Calculated properties

α-Bi2O2(SeO3) (Aem2), gap: HSE06, wavelength: 589, thickness: 500; an independent-particle absorption spectrum with spin-orbit coupling (r²SCAN, with HSE06's shift); calculated energy of the absorption threshold above the fundamental gap, including spin–orbit interaction 0.14 eV; index of refraction at λ = 589 nm with spin–orbit interaction 2.28; birefringence at 589 nm with SOC 0.098